Calculated properties

According to DD-r2SCANH, P-site Ge (Ge_P) in rhabdophane-type lanthanum phosphate (1-in-6 replacement) (remark: doubtful: the run may have ended in a false, metastable or unconverged electronic or spin state) has a computed widest gap near the Fermi level of 6.909 eV and a computed gap between filled and empty levels of 0.000 eV. Experimentally, undoped LaPO4 (P21/c) has a band gap of 8.7 eV.